Task: estimate the PET-OMAD-S (machine-learned potential) result for delta′-dititanium nitride (I4$_1$/amd) (biaxially strained by -1% in the (001) plane).
Answer: strain energy 3.326 meV atom⁻¹ and mean in-plane stress σ$_∥$ (positive = tensile) -4.457 GPa

Q: What does PBE give for B2 TiRu (Pm-3m) (+1.2% biaxial strain in the (111) plane)?
A: The electronic DOS in a window of about ±0.2 eV centered on the Fermi energy is 0.275 states/eV per atom, the average Fermi velocity is 6.193 10⁵ m/s, the strain energy is 3.477 meV atom⁻¹ and the mean in-plane stress σ$_∥$ (positive = tensile) is 3.861 GPa.

Q: What does PBE give for SnSi4C5 (P3m1) (+1.5% biaxial strain in the (11-20) plane, other dimensions held)?
A: The strain energy is 7.804 meV atom⁻¹ and the mean in-plane stress σ$_∥$ (positive = tensile) is 6.982 GPa.

As measured, Fe3Sn (P63/mmc) has an ordered moment of 2.27 μB (D0_19, for Fe, 77 K).
Task: estimate the revTPSS result for Fe$_3$Sn (P6$_3$/mmc).
Answer: electronic DOS in a window of about ±0.2 eV centered on the Fermi energy 0.586 states/eV per atom, spin polarization near the Fermi level -5.24 % and maximum spin magnetic moment on a single atom 2.303 μB

Q: What does PBEsol give for Nb$_2$RuCo$_3$ (P6$_3$/mmc)?
A: The theoretical E$_g$ is 0.0 eV.

Q: What does PBE give for HfNbGe2Si2 (C2)?
A: The distance from hafnium to the closest atom in its first coordination shell is 2.680 Å and the longest Hf bond length in the first coordination shell is 3.359 Å.

Q: What does PBEsol+D3 give for CdHgSTe (R3m) (external pressure of 0.5 GPa) (remark: without LO-TO splitting)?
A: The highest optical phonon frequency at Γ is 292 cm⁻¹.

Q: What does PET-OMAD-S (machine-learned potential) give for In5P2AsSb2 (Cm)?
A: The atomic volume is 29 Å³/atom.

Task: estimate the PBEsol result for Zr$_4$C$_3$N (R$\bar{3}$m).
Answer: electronic DOS in a window of about ±0.2 eV centered on the Fermi energy 0.168 states/eV per atom

Q: What does PET-MAD-S 1.6 (machine-learned potential) give for WC-type tantalum arsenide (biaxially strained by +1.5% in the (0001) plane)?
A: The strain energy is 5.692 meV atom⁻¹ and the mean in-plane stress σ$_∥$ (positive = tensile) is 3.529 GPa.

Q: What does PET-MAD-S 1.6 (machine-learned potential) give for Ta$_2$W$_2$C$_3$N (Fmm2) (biaxially strained by -3% in the (001) plane)?
A: The atomic volume is 10 Å³/atom.

Task: estimate the PBEsol result for Fe13Co3 (P4/mmm).
Answer: electronic DOS in a window of about ±0.4 eV centered on the Fermi energy 0.781 states/eV per atom, spin polarization near the Fermi level 7.92 % and maximum spin magnetic moment on a single atom 2.443 μB

Task: estimate the r2SCAN+D3(BJ) result for hexagonal lanthana (P$\bar{3}$m1).
Answer: average electron effective mass 1.32 m_e

Q: What does PBEsol give for MgZnSn$_2$O$_6$ (R3) (under biaxial strain of +2.4% in the (0001) plane, other dimensions fixed)?
A: The theoretical E$_g$ is 1.6 eV.

Q: What does PBE give for α-gadolinium metal (remark: doubtful)?
A: The electronic DOS in a window of about ±0.2 eV centered on the Fermi energy is 1.833 states/eV per atom, the average Fermi velocity is 1.883 10⁵ m/s and the spin polarization near the Fermi level is -36.02 %.

Q: What does PBEsol give for Fe$_4$PtNi$_3$ (I4/mmm)?
A: The formation energy per atom is -0.1 eV/atom.